triclinic Cu2MgO8P2 [P1, No. 1] was studied in r2SCAN and HSE06, where its maximum thickness-shear-mode (TSM) coupling coefficient k² equals 3.6 %, its maximum effective transverse piezoelectric stress constant of a clamped thin film equals 0.60 C/m2 and its energy harvesting figure of merit in the optimum orientation equals 4.6 GPa.

Within r2SCAN+rVV10 and r2SCAN, GaAlTeS [P3m1] is found to have a maximum thickness-shear-mode (TSM) coupling coefficient k² of 1.1 %, a maximum effective transverse piezoelectric stress constant of a clamped thin film of 0.25 C/m2 and an energy harvesting figure of merit in the optimum orientation of 0.67 GPa.

Within r²SCAN, InAl7N8 [Cm] is found to have a maximum thickness-shear-mode (TSM) coupling coefficient k² of 6.2 %, a maximum effective transverse piezoelectric stress constant of a clamped thin film of 0.96 C/m2 and an energy harvesting figure of merit in the optimum orientation of 10.4 GPa.

orthorhombic palladium(IV) fluoride [Fdd2, No. 43] was studied in r²SCAN, where its maximum thickness-shear-mode (TSM) coupling coefficient k² equals 1.4 %, its maximum effective transverse piezoelectric stress constant of a clamped thin film equals 0.10 C/m2 and its energy harvesting figure of merit in the optimum orientation equals 0.3 GPa.

Within r2SCAN+rVV10 and r2SCAN, orthorhombic SnTe4Zr [Cmc2_1, No. 36] is found to have a maximum thickness-shear-mode (TSM) coupling coefficient k² of 3.6 %, a maximum effective transverse piezoelectric stress constant of a clamped thin film of 0.21 C/m2 and an energy harvesting figure of merit in the optimum orientation of 0.41 GPa.

cubic spinel CuIn5S8 was studied in r²SCAN, where its maximum thickness-shear-mode (TSM) coupling coefficient k² equals 0.0 %, its maximum effective transverse piezoelectric stress constant of a clamped thin film equals 0.04 C/m2 and its energy harvesting figure of merit in the optimum orientation equals 0.01 GPa.

triclinic lanthanum pyrosilicate [P1, No. 1] was studied in r²SCAN, where its maximum thickness-shear-mode (TSM) coupling coefficient k² equals 1.9 %, its maximum effective transverse piezoelectric stress constant of a clamped thin film equals 0.44 C/m2 and its energy harvesting figure of merit in the optimum orientation equals 1.7 GPa.

Within r2SCAN+rVV10 and r2SCAN, tetragonal zinc(II) chloride [I-42d, No. 122] is found to have a maximum thickness-shear-mode (TSM) coupling coefficient k² of 4.7 %, a maximum effective transverse piezoelectric stress constant of a clamped thin film of 0.22 C/m2 and an energy harvesting figure of merit in the optimum orientation of 0.87 GPa.

hexagonal Ba3Fe2O9Ti [P6_3mc, No. 186] was studied in r2SCAN+U and HSE06, where its maximum thickness-shear-mode (TSM) coupling coefficient k² equals 0.7 %, its maximum effective transverse piezoelectric stress constant of a clamped thin film equals 0.44 C/m2 and its energy harvesting figure of merit in the optimum orientation equals 0.7 GPa.

Within r2SCAN and PBEsol+U, tetragonal MnSe4Zn3 [I-42m, No. 121] is found to have a maximum thickness-shear-mode (TSM) coupling coefficient k² of 0.0 %, a maximum effective transverse piezoelectric stress constant of a clamped thin film of 0.03 C/m2 and an energy harvesting figure of merit in the optimum orientation of 0.01 GPa.

Within r²SCAN, γ-barium aluminum pentafluoride is found to have a maximum thickness-shear-mode (TSM) coupling coefficient k² of 11.6 %, a maximum effective transverse piezoelectric stress constant of a clamped thin film of 0.81 C/m2 and an energy harvesting figure of merit in the optimum orientation of 6.9 GPa.

Within r²SCAN, rhombohedral CdGaPS [R3m, No. 160] is found to have a maximum thickness-shear-mode (TSM) coupling coefficient k² of 0.3 %, a maximum effective transverse piezoelectric stress constant of a clamped thin film of 0.13 C/m2 and an energy harvesting figure of merit in the optimum orientation of 0.2 GPa.